DFT results

With revTPSS, we obtain for GeNb (space group Immm) a calculated band gap of 0.00 eV.